DFT results

H–Si(100)-2×1 (two H per dimer, one on each Si), ordered monolayer of the alkene C6H12 (Si-H* + R-CH=CH2 → Si-CH2CH2R*, R = butyl), 3.38 molecules per nm², 2 per cell by rev-vdW-DF2 (remark: this kind of calculation missed its lab check; such tilts were far too large) => avg. tail tilt vs. surface normal 60 °
(101) surface of α-cristobalite SiO2 with a single-silanol density of 4.9 nm⁻², ordered monolayer of the aminosilane C22H49NSi (O-H* + R-SiMe2(NMe2) → O-SiMe2R* + HNMe2, R = octadecyl), 2.45 molecules per nm², 2 per cell by rev-vdW-DF2 (remark: this kind of calculation missed its lab check; such tilts were far too large) => avg. tail tilt vs. surface normal 63.5 °
clean tungsten (110) surface, ordered monolayer of the amine C4H11N (R-NH2 → RNH2*, R = butyl), 4.04 molecules per nm², 2 per cell by rev-vdW-DF2 (remark: this kind of calculation missed its lab check; such tilts were far too large) => avg. tail tilt vs. surface normal 41 °
bare (0001) surface of α-Al2O3, ordered monolayer of the amine C18H39N (R-NH2 → RNH2*, R = octadecyl), 3.41 molecules per nm², 2 per cell by rev-vdW-DF2 (remark: this kind of calculation missed its lab check; such tilts were far too large) => avg. tail tilt vs. surface normal 53 °